DFT results

Task: estimate the optB88-vdW result for Cu3Rh (P63/mmc, No. 194).
Answer: mean density of states in a window of roughly ±0.2 eV centred on EF 0.804 states/eV per atom

Task: estimate the DFT (LDA) result for Ni6InSb (P4/mmm, No. 123).
Answer: mean density of states in a window of roughly ±0.2 eV centred on EF 0.704 states/eV per atom

Task: estimate the optB88-vdW result for MoW6 (C2/m, No. 12) (external pressure of 12 GPa).
Answer: mean density of states in a window of roughly ±0.2 eV centred on EF 0.503 states/eV per atom

Task: estimate the DFT (LDA) result for Ni2Pt (P-3m1, No. 164) (constrained to the Ir2Pt lattice).
Answer: mean density of states in a window of roughly ±0.2 eV centred on EF 1.965 states/eV per atom, Fermi velocity averaged over the Fermi surface 2.343 10⁵ m/s, DOS spin polarization near EF -77.94 % and maximum local spin moment 0.805 μ_B